Calculated properties

With r2SCAN meta-GGA, we obtain for orthorhombic selenium dioxide (space group No. 57) a shear modulus of 16 GPa and an elastic modulus of 38 GPa.
Calculations on monoclinic VTcSi$_4$ (space group No. 11) with r2SCAN meta-GGA yield a shear modulus of 149 GPa and an elastic modulus of 357 GPa.
With r2SCAN meta-GGA, we obtain for tetragonal Ho$_4$Si$_3$B$_8$ (space group No. 127) a shear modulus of 72 GPa and an elastic modulus of 180 GPa.
Calculations on CdP2H (space group P21/c) with r2SCAN meta-GGA yield a shear modulus of 22 GPa and an elastic modulus of 56 GPa.
Calculations on orthorhombic Ti$_3$B$_4$ (space group No. 71) with r2SCAN meta-GGA yield a shear modulus of 227 GPa and an elastic modulus of 513 GPa.
Calculations on orthorhombic ZrSi$_7$ (space group No. 63) with r2SCAN meta-GGA yield a shear modulus of 55 GPa and an elastic modulus of 139 GPa.
Calculations on TaIrAu (space group Pnma) with r2SCAN meta-GGA yield a shear modulus of 95 GPa and an elastic modulus of 252 GPa.
Calculations on Na5SbO5 (space group C2/c) with r2SCAN meta-GGA yield a shear modulus of 24 GPa and an elastic modulus of 62 GPa.
With r2SCAN meta-GGA, we obtain for monoclinic Rb$_4$Sc$_{15}$S$_{21}$ (space group No. 8) a shear modulus of 24 GPa and an elastic modulus of 62 GPa.
Calculations on NaRuO4 (space group I41/a) with r2SCAN meta-GGA yield a shear modulus of 18 GPa and an elastic modulus of 45 GPa.
Calculations on tetragonal PtCu$_2$Zn (space group No. 123) with r2SCAN meta-GGA yield a shear modulus of 72 GPa and an elastic modulus of 190 GPa.
With r2SCAN meta-GGA, we obtain for rhombohedral CaZrN$_2$ (space group No. 166) a shear modulus of 133 GPa and an elastic modulus of 319 GPa.
With r2SCAN meta-GGA, we obtain for ThCoGe2 (space group Cmcm) a shear modulus of 62 GPa and an elastic modulus of 160 GPa.
With r2SCAN+rVV10, we obtain for monoclinic Ca$_3$In$_4$O$_9$ (space group No. 12) a shear modulus of 68 GPa and an elastic modulus of 178 GPa.
With r2SCAN meta-GGA, we obtain for Co5GeB2 (space group I4/mcm) a shear modulus of 90 GPa and an elastic modulus of 237 GPa.
With r2SCAN meta-GGA, we obtain for KBa6Sr8Gd(O2)16 (space group P1) a shear modulus of 32 GPa and an elastic modulus of 84 GPa.
With r2SCAN meta-GGA, we obtain for cubic ScHf$_3$Pt$_4$Sn$_4$ (space group No. 215) a shear modulus of 59 GPa and an elastic modulus of 155 GPa.
Calculations on orthorhombic Co$_3$NiPt$_5$ (space group No. 44) with r2SCAN meta-GGA yield a shear modulus of 93 GPa and an elastic modulus of 246 GPa.
Calculations on Sc6Nb3C8 (space group P-31m) with DFT (PBEsol) yield a shear modulus of 131 GPa and an elastic modulus of 317 GPa.
Calculations on cubic Laves phase HfW$_2$ with r2SCAN meta-GGA yield a shear modulus of 102 GPa and an elastic modulus of 267 GPa.
With r2SCAN meta-GGA, we obtain for Ti4Nb2CdB10O2 (space group P-6m2) a shear modulus of 104 GPa and an elastic modulus of 261 GPa.
With DFT (PBEsol), we obtain for orthorhombic BaHfZrOs$_3$PtAl$_2$ (space group No. 59) a shear modulus of 47 GPa and an elastic modulus of 116 GPa.
With r2SCAN meta-GGA, we obtain for trigonal Sm$_2$TaC$_2$N (space group No. 164) a shear modulus of 134 GPa and an elastic modulus of 326 GPa.
Calculations on tetragonal Cu$_4$PSe$_4$I (space group No. 82) with r2SCAN meta-GGA yield a shear modulus of 28 GPa and an elastic modulus of 73 GPa.
Calculations on BaSrSi3O8 (space group P21/c) with r2SCAN meta-GGA yield a shear modulus of 36 GPa and an elastic modulus of 89 GPa.
Calculations on cubic Y$_3$GaN (space group No. 221) with r2SCAN+rVV10 yield a shear modulus of 73 GPa and an elastic modulus of 175 GPa.
Calculations on tetragonal Nb$_8$NiBeSi$_2$ (space group No. 89) with r2SCAN meta-GGA yield a shear modulus of 121 GPa and an elastic modulus of 302 GPa.
With r2SCAN meta-GGA, we obtain for trigonal Nb$_8$Fe$_{13}$Si$_3$ (space group No. 164) a shear modulus of 103 GPa and an elastic modulus of 261 GPa.
With r2SCAN meta-GGA, we obtain for Bi6TiF22 (space group P-1) a shear modulus of 25 GPa and an elastic modulus of 60 GPa.
With r2SCAN meta-GGA, we obtain for hexagonal ZrMoN$_2$ (space group No. 194) a shear modulus of 124 GPa and an elastic modulus of 326 GPa.
With DFT-LDA, we obtain for monoclinic Mg$_3$Cu$_2$ (space group No. 12) a shear modulus of 31 GPa and an elastic modulus of 81 GPa.
With r2SCAN meta-GGA, we obtain for LiBaF3 (space group Pm-3m) a shear modulus of 49 GPa and an elastic modulus of 122 GPa. Experimentally, it has a shear modulus of 45.78 GPa (cubic, 293 K, Hill average of single-crystal elastic constants, ultrasonic pulse).